Simulation summary

When a 2D sheet of diantimony tritelluride (biaxially strained in plane by -1.5%) is calculated with DFT (PBEsol), the energy relative to the unstrained cell is 3.654 meV/atom and the mean in-plane stress, positive in tension is -1.257 N/m. We ran PET-OMat-S (machine-learned potential) on CdO in Fm-3m (+1.6% uniaxial strain along [110]) and found that its energy relative to the unstrained cell is 1.215 meV/atom and its uniaxial stress, positive in tension is 1.786 GPa.